Q: What does r²SCAN give for HfNi2Si2(103) (space group I4/mmm) (remark: on (103), nearest to Ni)?
A: The r²SCAN barrier height ΔE‡ for dissociating adsorbed H2 is 0.37 eV, the TS energy for H2 bond scission calculated with the r2SCAN meta-GGA is -0.03 eV and the adsorption energy ΔE_ads of H2 dissociated into neighboring fragments, calculated with r2SCAN is -0.30 eV.